Simulation summary

[r2SCAN meta-GGA] Si substituting for Ta at the (10-12) twin boundary in WC-type TaN, one solute atom per 0.69 nm² (remark: not checked against measurements): Rice-Wang change in work of separation per solute atom, solute left in its as-cleaved position (negative if embrittling) = -0.73 eV, change in work of separation per area, solute retained at the site exposed by cleavage = -0.17 J/m², E(solute at its as-cleaved free-surface site) − E(solute substituted in bulk TaN) = -2.72 eV
[HSE06 on r²SCAN+rVV10 geometries] polar Pca2₁ phase of ZrO2 with 3.12 cat.% Y and H on 1.56% of anion sites, fully relaxed, one Zr31YO63H SQS, uniform switching through the tetragonal P4_2/nmc structure: calculated band gap E_g (at the transition state) = 5.65 eV